Simulation summary

Crystal & Symmetry & Case & Method & Remark & Result \\
\hline
dimerized Si(100) (2×1) with a monolayer of H, one on each dimer atom & - & C atom (in C11H21O2; bonded to 4 C; one of 2 alike) of reacted 2,2,6,6-tetramethyl-3,5-heptanedione (enol) (turned into C11H21O2 (with H from the slab, on Si)), 0.42 nm⁻² coverage & r2SCAN on r2SCAN+rVV10 geometries & other products may be lower & ground-state partial charge on C from Bader analysis 0.10 e; atoms-in-molecules (AIM) charge on C with the core vacancy present and its charge counted -1.00 e; extra electrons in the adsorbate's Bader volumes with the core hole relative to the ground state (overestimate of charge transfer) 0.11 \\
α-cristobalite SiO2(101) with 4.9 single silanols per nm² & - & C atom (in C4H12NOSi; bonded to 2 H, N and C; one of 2 alike) of the adsorbed product of the step O-SiH2(NEt2)* + N2O → O-SiH(NEt2)(OH)* + N2 (earlier: SiH2(NEt2)2 binds at O-H and loses NEt2 as HNEt2), coverage 0.61 per nm² & r2SCAN on r2SCAN+rVV10 geometries & the product may have lower forms & ground-state partial charge on C from Bader analysis 0.34 e; atoms-in-molecules (AIM) charge on C with the core vacancy present and its charge counted -0.74 e; extra electrons in the adsorbate's Bader volumes with the core hole relative to the ground state (overestimate of charge transfer) 0.07; CLS_max − CLS_min for C 1s over like atoms (initial state) 0.27 eV \\
bare Mo(110) & - & C atom (in C5H5; bonded to H and 2 C, and to Mo of the surface) of the adsorbed product of the step RuCp2 → Ru(C5H5)* + C5H5*, coverage 0.89 per nm² & r2SCAN on r2SCAN+rVV10 geometries & the product may have lower forms & ground-state partial charge on C from Bader analysis -0.23 e; atoms-in-molecules (AIM) charge on C with the core vacancy present and its charge counted -1.27 e; extra electrons in the adsorbate's Bader volumes with the core hole relative to the ground state (overestimate of charge transfer) 0.88 \\
F-terminated amorphous HfO$_{2}$ (6.7 F nm⁻²) & - & C atom (bonded to 2 C and N) of intact adsorbed aniline, 0.84 nm⁻² coverage & r2SCAN on r2SCAN+rVV10 geometries & one small patch, and a learned potential made the glass; the surface is metastable, as it has a lower form & ground-state partial charge on C from Bader analysis 0.24 e; atoms-in-molecules (AIM) charge on C with the core vacancy present and its charge counted -0.86 e; extra electrons in the adsorbate's Bader volumes with the core hole relative to the ground state (overestimate of charge transfer) 0.12 \\
beta-Si$_{3}$N$_{4}$ & P6$_{3}$/m, No. 176 & defect pair of carbon incorporated on the silicon sublattice and carbon incorporated on the silicon sublattice, charge -2, atom: C with 3 N at 1.45 to 1.50 Å and 1 C at 1.54 Å, part of the defect & r2SCAN & - & ground-state q$_{Bader}$(C) 1.04 e \\
InN & P6$_{3}$mc, No. 186 & C solute atom at an In lattice site near the I2 SF on (0001), q = +1 & r2SCAN & - & Q$_{Bader}$(C), site nearest the fault plane 1.19 e; nearest-neighbour distance of C at the site closest to the fault plane 1.415 angstrom; net atomic charge of C from Bader analysis, far from the fault 1.22 e; C nearest-neighbour distance far from the fault plane 1.397 angstrom \\
bare Ir(111) & - & C atom (bonded to H and 2 C, and to 2 Ir of the surface) of intact adsorbed (1,3-cyclohexadiene)(methylcyclopentadienyl)iridium, coverage 0.98 per nm² & r2SCAN on r2SCAN+rVV10 geometries & partly dissociated, with a bond stretched by over 18% & ground-state partial charge on C from Bader analysis -0.25 e; atoms-in-molecules (AIM) charge on C with the core vacancy present and its charge counted -1.14 e; extra electrons in the adsorbate's Bader volumes with the core hole relative to the ground state (overestimate of charge transfer) 0.92 \\
clean α-Al$_{2}$O$_{3}$(0001) & - & C atom (bonded to 3 H and C; one of 2 alike) of intact adsorbed ZnEt2, 0.73 nm⁻² coverage & r2SCAN on r2SCAN+rVV10 geometries & at best metastable, as a reacted form is lower & ground-state partial charge on C from Bader analysis 0.05 e; atoms-in-molecules (AIM) charge on C with the core vacancy present and its charge counted -1.09 e; extra electrons in the adsorbate's Bader volumes with the core hole relative to the ground state (overestimate of charge transfer) 0.12 \\